First-principles data

With ωB97M-V/SMD//B3LYP-D4, we obtain for the cleavage of the Si-N bond in SiF₃-NHSiH₃ (Si3N4 cluster model) by aqueous HF in the presence of HCl (3 further explicit waters, etchant at 1 mol/L, its parts already together, associative path) (remark: this method missed its lab check; ωB97M-V's Si-N barriers are far below those from measured etch rates) a ΔE‡_elec(gas) contribution to ΔG‡ (25 °C) of 63.7 kJ/mol, an implicit-solvent correction to the activation free energy at 25 °C of 3.4 kJ/mol, a ZPE correction to the activation free energy at 25 °C of -5.7 kJ/mol, a thermal enthalpy contribution to ΔG‡ at 25 °C of 0.1 kJ/mol and an entropic contribution (−TΔS‡) to the Gibbs free energy of activation at 25 °C of 0.1 kJ/mol.